First-principles data

Calculations on bis(N,N'-diisopropylacetamidinato)iron adsorbed on bare Cu(111) (coverage 0.67 × 10¹⁴ cm⁻², molecular state) with vdW-DF2 (remark: partly dissociated, with a bond stretched by over 18%) yield a shortest bond from adsorbate N to surface Cu of 2.07 Å.